Calculated properties

1. LiYMn2S4 in P2/m: r²SCAN volume 18.9 Å3/atom